DFT results

According to DFT-r2SCAN, MgB9N (R-3m, No. 166) has a ⟨q_Bader⟩(Mg) of 1.72 e, a ⟨q_Bader⟩(B) of 0.06 e and a ⟨q_Bader⟩(N) of -2.29 e.
According to DFT-r2SCAN, Ni2Pd3Pt3 (Immm, No. 71) has a formation enthalpy of -0.1 eV per atom.
According to DFT-r2SCAN, Nd2AuP3 (Pnma, No. 62) has a mean atoms-in-molecules (AIM) basin volume for Nd of 19.4 Å3, a mean atoms-in-molecules (AIM) basin volume for Au of 22.7 Å3 and a mean atoms-in-molecules (AIM) basin volume for P of 23.5 Å3.
At the DFT-r2SCAN level, CaIrInSn (Cmc21) shows a Ca 3d contribution to N(EF) in states per eV per Ca atom of 0.26, an Ir 5d contribution to N(EF) in states per eV per Ir atom of 0.43, an In 5s contribution to N(EF) in states per eV per In atom of 0.043, an In 5p contribution to N(EF) in states per eV per In atom of 0.38, a Sn 5s contribution to N(EF) in states per eV per Sn atom of 0.034 and a Sn 5p contribution to N(EF) in states per eV per Sn atom of 0.34.
At the r²SCAN shifted to the HSE06 gap level, TlAlW2O8 (P-3m1, No. 164) shows a refractive index perpendicular to the c axis at 589 nm of 1.89 and a RI at 589 nm (along c) of 1.93.
According to DFT-r2SCAN, CoIn2 (P4/mmm) has a Re εr at 633 nm wavelength of 2.7 and an ε″(633 nm) of 22.
According to DFT-r2SCAN, SrNiAu11 (C2/m) has a magnitude of the Ni spin magnetic moment with spin-orbit coupling of 0.49 μ_B.
According to DFT-r2SCAN, the 119Sn Mössbauer spectrum of Y2SnF8 (C2/m) has a Sn Mössbauer isomer shift with respect to CaSnO3 or SnO2 of 4.74 mm/s, a quadrupole splitting (QS) at the Sn site of -0.40 mm/s, a Sn-site Vzz of 4.72 ×10²¹ V/m² and an asymmetry parameter of the electric field gradient at Sn of 0.42.
According to DFT-r2SCAN, Zr4C2Se (R-3m, No. 166) has a C-site Vzz of 0.13 ×10²¹ V/m², an asymmetry parameter of the electric field gradient at C of 0.00, a Se-site Vzz of 7.86 ×10²¹ V/m² and an asymmetry parameter of the electric field gradient at Se of 0.00.
According to DFT-r2SCAN, MoPt3 (Pmmn, No. 59) has an interband imaginary permittivity ε″ at 3 eV of 29 and an interband imaginary permittivity ε″ at 5 eV of 8.4.
At the DFT-r2SCAN level, Li2AgGe (R-3m) shows an absorption cross section per unit volume of a small sphere in water from 400 to 700 nm of 25 μm²/μm³ and an absorption cross section per unit volume of a small sphere in water from 700 to 1350 nm of 5.5 μm²/μm³.
At the r²SCAN+rVV10 level, Rb2TlAs (P2_1/m, No. 11) shows a dNN(Tl–As) of 2.81 Å and a dNN(Rb–As) of 3.51 Å.